Simulation summary

orthorhombic antimony selenide [Pnma] (start: r²SCAN) was studied in G₀W₀@r2SCAN, where its smallest direct quasiparticle gap from G0W0 on top of r2SCAN equals 1.49 eV and its direct QP gap minus fundamental QP gap (G_0W_0 from r2SCAN) equals 0.03 eV. In experiments on it, the smallest direct gap is 1.17 eV (orthorhombic, 298 K). Within r2SCAN+rVV10, the (001) face of UCCl [C2/m] is found to have an E_vac − EF of 4.3 eV. Within r2SCAN+rVV10, the (0001) face of titanium tin carbide (Ti₄SnC₃) [P6₃/mmc] is found to have a surface formation energy of 2.2 J/m². Within r2SCAN+D4, titanium selenide (TiSe₅) [Cmcm] is found to have a ρ_calc of 4.98 g cm⁻³, an E_compound − E_competing phases of 5 meV per atom and a N(EF) of 0.01 per eV per atom. KOCN [Ima2] was studied in HSE06, where its calculated direct gap Eg^dir equals 6.47 eV. The (100) face of cadmium scandium selenide (CdSc₂Se₄) [Fd3̄m] was studied in r2SCAN (remark: may be polar), where its surface formation energy equals 0.6 J/m². Within r2SCAN, the (213̄0) face of Nb₂Ni₃Si Laves phase is found to have an E_vac − EF of 4.3 eV. The (0001) face of potassium zinc arsenide (K₄ZnAs₂) [R3̄m] was studied in r2SCAN+rVV10, where its surface formation energy equals 0.2 J/m². hafnium zirconium nitride (HfZr₂N₄) [Cmc2₁] was studied in r2SCAN, where its calculated direct gap Eg^dir equals 0.47 eV. Within r2SCAN, cadmium indium fluoride (CdInF₅) [C2/c] is found to have a ρ_calc of 4.87 g cm⁻³, an E_compound − E_competing phases of 49 meV per atom and an atomization energy per atom of 3.72 eV atom⁻¹. Co3Pb5Si [C2/m] was studied in r2SCAN, where its volume per atom equals 22 A^3/atom. ordered Ga₁.₉₃₇₅Al₀.₀₆₂₅O₃ [R3] was studied in B3LYP, where its calculated band gap with SOC equals 4.70 eV, its ρ_calc equals 6.23 g cm⁻³ and its E_compound − E_competing phases equals 61 meV per atom. beta-NiUO₄ (element: O, face: (1 0 0)) was studied in r2SCAN+U, where its E_f(V_O) at the surface equals 1.43 eV. sodium indium telluride (NaInTe₂) [I4/mcm] was studied in r2SCAN+rVV10, where its magnetization M equals 0.0 μB per atom. ilmenite cadmium metastannate [R3̄] was studied in r2SCAN+rVV10, where its shear modulus μ equals 51 GPa and its Young's modulus equals 137 GPa. silver indium fluoride (Ag₃InF₆) [P2₁/c] was studied in G₀W₀@r2SCAN, before the exciton, where its calculated G0W0 band gap without excitonic effects equals 3.68 eV. rubidium gallium selenide (Rb₂Ga₂Se₃) [C2/m] was studied in r2SCAN+rVV10, where its incompressibility equals 30 GPa. Within r2SCAN, the (11-20) surface of Hg8Zn7TiO16 [C2/m] is found to have an ionization potential (IP) of 4.5 eV. Ba3Co(CN)3 [P63/m] was studied in HSE06, where its calculated direct gap Eg^dir equals 1.75 eV and its calculated band gap with SOC equals 1.18 eV. Within r2SCAN, ordered V₃Ge₀.₅Si₀.₅ [Pm3̄] is found to have a volume per atom of 13 A^3/atom. A dilute S solute in B20 NiSi [P213] was studied in r2SCAN, where its ΔH_sol(S) equals 1.64 eV, its enthalpy of solution of S at saturation equals 2.70 eV and its change in crystal volume on incorporating a single sulfur impurity equals 5.3 Å³. Within r2SCAN, the (110) surface of KCuO [I4/mmm] is found to have a surface formation energy of 0.3 J/m². The (202̄3) face of barium strontium tantalum oxide (Ba₃SrTa₂O₉) [P6₃/mmc] was studied in r2SCAN (remark: perhaps lowered by a distortion), where its surface formation energy equals 1.0 J/m². The (0001) surface of Ba3Ir2O9 [R-3m] was studied in r2SCAN, where its surface formation energy equals 0.4 J/m². The (010) face of platinum tin telluride (PtSnTe) [Pca2₁] was studied in RPBE, where its OH adsorption energy (RPBE) equals 1.22 eV, its OOH adsorption energy (RPBE) equals 4.48 eV and its RPBE adsorption energy difference (OH minus OOH) equals -3.251 eV. Within HSE06, LuBi₂O₄Cl [P4/mmm] is found to have a calculated E_gap of 2.5 eV. The (001) face of thallium mercury selenide (TlHgSe) [C2/m] was studied in r2SCAN, where its surface formation energy equals 0.2 J/m². MnCrO3(SeO3) [P21] was studied in r2SCAN+U+rVV10, where its sliding barrier ΔE_slide equals 17.84 meV/Å^2 and its barrier height for layer gliding (at the higher-barrier gap where there are two) equals 17.84 meV/Å^2. Within r2SCAN, ThSnPo [P4/nmm] is found to have a magnetization M of 0.0 μB per atom. Within r2SCAN+rVV10, BiHg₄Se₂Cl₅ [P2₁/c] is found to have a magnetization M of 0.0 μB per atom. Ti₁₈C₁₅N [C2/m] was studied in r2SCAN, where its ρ_calc equals 4.81 g cm⁻³, its atomization energy per atom equals 7.04 eV atom⁻¹ and its N(EF) equals 0.254 per eV per atom. Within r2SCAN+D4, bismuthyl nitrate [Aem2] is found to have a shear modulus μ of 21 GPa and a Young's modulus of 52 GPa.